Calculated properties

Formula	Space group	Case	Functional	Remark	Result
Ti2WRu6Al3	P-3m1	Hf substituting for Ti, 1 in 6	r2SCAN	-	density of states within about 0.4 eV of the Fermi energy 0.491 states/eV per atom
tau-MnAl	#123	substitutional Zr on the Al site (Zr_Al), sublattice concentration 1/16	r2SCAN+rVV10	-	density of states within about 0.4 eV of the Fermi energy 0.531 states/eV per atom; spin polarization around the Fermi energy -37.04 %; net spin magnetisation per cell 41.56 Bohr magnetons; largest atomic spin magnetic moment 2.833 Bohr magnetons
TiNb2Ga4	I4/mmm	W substituting for Ti, 1 in 4	optB88-vdW	doubtful: it includes the strain energy of another functional's geometry	substitution energy E_sub 2.56 eV
Co₃Ni₅Cu₂	#156	-	vdW-DF-C09	doubtful: it includes the strain energy of another functional's geometry	ΔEf 0.02 eV atom⁻¹
NbWMo₂(100) slab	#71	11.1 Å thin film	r2SCAN	-	density of states within about 0.2 eV of the Fermi energy 0.812 states/eV per atom
ZrPd5In4	P4/mmm	(110) surface, 9.4 Å film	HSE06	-	calculated electronic band gap 0.00 eV
BaYPd₂Ga₂(112̄0) slab	#164	6.8 Å thin film	PBEsol	-	E_vac − EF 3.31 eV
Ti₃Ta₂NbRu₆	#99	neutral Ta vacancy (V_Ta) (next to 8 Ru, 4 Ta and 2 Ti), 24-site supercell, all Δμ = 0 relative to the elemental phases	vdW-DF-cx	doubtful: it includes the strain energy of another functional's geometry	defect formation energy 1.70 eV
GeSi₄C₂	#8	-	r2SCAN	-	lattice parameter a 5.870 Å; lattice constant b 3.389 Å; unit-cell parameter c 20.38 Å
ScAlO₃ perovskite	-	substitutional Br on the O site (Br_O) (site 1 of 2), sublattice concentration 1/24	DD-RSH-CAM	doubtful: the cell, or its vacuum, may be too small for this result	calculated maximum bandgap in the neighbourhood of the Fermi energy 4.783 eV; calculated energy of the lowest unoccupied state relative to the highest occupied state 2.939 eV; largest atomic spin magnetic moment 0.329 Bohr magnetons
Hf₃Sb(100) slab	#82	11.1 Å thin film	r2SCAN	-	E_vac − EF 3.57 eV
1T-TaS₂	-	substitutional In on the Ta site (In_Ta), sublattice concentration 1/9	r2SCAN+rVV10	-	density of states within about 0.4 eV of the Fermi energy 0.428 states/eV per atom
Cd4ZnSTe4	R3m	(11-20) surface, 6.6 Å film	PET-OMAD-S (machine-learned potential)	-	specific surface energy 0.27 J m⁻²
RuRhNi2	I-4m2	(100) surface, 3.6 Å film	PBEsol	-	density of states within about 0.2 eV of the Fermi energy 1.861 states/eV per atom
SO3	P21/c	Nb substituting for S, 1 in 8	r2SCAN+D3(BJ)	-	substitution energy E_sub -3.17 eV
Pd₈AuZn₂(001) slab	#12	5.9 Å thin film	PBEsol	-	E_vac − EF 4.71 eV